crystal	symmetry	case	method	remark	dipolar ⁹³Nb hyperfine coupling T (A∥ = A<sub>iso</sub> + 2T) [MHz]
monoclinic ZrO<sub>2</sub>	P2<sub>1</sub>/c	defect pair of Nb at the Zr position and Ga at the Zr position, charge -1, spin 1/2, about C1 symmetry, nucleus: Nb with 7 O at 1.99 to 2.28 Å, part of the defect and with the most spin	HSE06	transition-metal guests' couplings missed their lab check; the orbital term is left out, and may be large	108